[PBEsol] BaSrAl2Ga2O8 (No. 147), -0.5% biaxial strain parallel to (0001): energy relative to the unstrained cell = 0.484 meV/atom, mean in-plane stress, positive in tension = -1.117 GPa